B-doped a-Co₀.₅₀Si₀.₅₀/Si contact (sample 3, dopant on Si site 4 in plane 3, with 4 Si neighbors) by r2SCAN (VASP, relaxed) => change in n-type Schottky barrier height 0.497 eV, volume change on adding the dopant -11.9 Å^3